DFT results

| Compound | Space group | Case | Functional | Mean density of states in a window of roughly ±0.4 eV centred on E_F [states/eV per atom] |
|---|---|---|---|---|
| Al4AuPdY2 | Amm2 | neutral vacant Y site (VY) (next to 10 Al, 2 Au, 3 Pd and 2 Y), 32-site supercell | TPSS | 0.402 |
| Mg3Ca | P6_3/mmc | - | DFT (r2SCAN) | 0.551 |